Computed values

A neutral Ru-on-Co antisite in RuRhCo in P3m1 (27-atom cell) was studied in HSE06 (remark: doubtful), where its net spin magnetic moment per cell equals 24.77 μ_B.
Cd_Y in Y2Si2O7 in P21/m (1 of 8 replaced) was studied in GAM, where its net spin magnetic moment per cell equals 1 μ_B and its maximum site-projected spin moment equals 0.218 μ_B.
Within HSE06, Bi_S (4-fold site) in Fe2AgS3 in Cmce (1 of 12 replaced) is found to have a net spin magnetic moment per cell of 31.25 μ_B and a maximum site-projected spin moment of 3.679 μ_B.
Within LDA, Cl_F (3-fold site) in NiF4 in P-1 (1 of 28 replaced) is found to have a net spin magnetic moment per cell of 14 μ_B and a maximum site-projected spin moment of 1.660 μ_B.
Within r2SCAN, Tl substituting for Sn in Na2SnBr4 in Cmmm (1 in 4) is found to have a net spin magnetic moment per cell of 1 μ_B and a maximum site-projected spin moment of 0.268 μ_B.
Within LDA, neutral V_Cl in Rb2PdF2Cl2 in Pmm2 (supercell size: 28 atoms) is found to have a net spin magnetic moment per cell of 1 μ_B and a maximum site-projected spin moment of 0.733 μ_B.
Mg substituting for Ti in ilmenite-type ZnTiO3 in R-3 (1 in 8) was studied in WC, where its net spin magnetic moment per cell equals 1.957 μ_B and its maximum site-projected spin moment equals 0.192 μ_B.
Neutral Mn_Pd in MnPdO4 in P21/c (supercell size: 36 atoms) was studied in BEEF-vdW, where its net spin magnetic moment per cell equals 2.999 μ_B and its maximum site-projected spin moment equals 2.609 μ_B.
As substituting for Al in NiAl2O4 in I41/amd (1 in 8) was studied in HISS, where its net spin magnetic moment per cell equals 8 μ_B and its maximum site-projected spin moment equals 1.746 μ_B.
In_Ta in 6H-Ba4Ta2O9 in P63/m (1 of 4 replaced) was studied in r2SCAN+D3(BJ), where its net spin magnetic moment per cell equals 2 μ_B and its maximum site-projected spin moment equals 0.565 μ_B.
Neutral V_Ga in GaAlBN3 in P21 (supercell size: 36 atoms) was studied in LDA, where its net spin magnetic moment per cell equals 2.999 μ_B and its maximum site-projected spin moment equals 0.742 μ_B.
Within MS1, a neutral Sb-on-Sr antisite in Sr2ScSbO6 in I4/m (30-atom cell) is found to have a net spin magnetic moment per cell of 1.001 μ_B and a maximum site-projected spin moment of 0.375 μ_B.
A neutral Ba vacancy in double perovskite Ba2CdWO6 in Fm-3m (30-atom cell) was studied in r2SCAN, where its net spin magnetic moment per cell equals 1.998 μ_B and its maximum site-projected spin moment equals 0.289 μ_B.
A neutral Cd vacancy in a sheet of VCdI4 (36-atom cell) was studied in WC, where its net spin magnetic moment per cell equals 16 μ_B and its maximum site-projected spin moment equals 2.887 μ_B.
Within PBEsol, Cd_Lu in thortveitite-type Lu2Si2O7 (1 of 6 replaced) is found to have a net spin magnetic moment per cell of 1 μ_B and a maximum site-projected spin moment of 0.126 μ_B.
Within r2SCAN, Si_Mg (site 2 of 2) in beta-MgMoO4 (1 of 4 replaced) is found to have a net spin magnetic moment per cell of 0.000 μ_B and a maximum site-projected spin moment of 0.420 μ_B.